Calculated properties

crystal, space group, theory, average volume per atom [Å³/atom]
copper indium manganese selenide CuIn4MnSe8, "R3m, rhombohedral", r²SCAN, 24.7